Calculated properties

SiMe3Cl adsorbed on β-Si3N4(0001) with 6.0 F and 6.0 NH per nm², intact molecule, surface coverage 0.67 nm^-2 by RPA@PBEsol//r2SCAN+rVV10 (remark: not checked against measurements) → adsorption energy (negative if bound) -0.32 eV
HfCp(NMe2)3 adsorbed on Si0.5Ge0.5(100)-(2×1), with one Cl on each dimer atom, intact molecule, surface coverage 0.82 nm^-2 by HSE06-D3//r2SCAN+rVV10 (remark: not checked against measurements; the gap nearly closes, so it's sensitive to the cell and method; one random arrangement of the alloy) → adsorption energy (negative if bound) -0.66 eV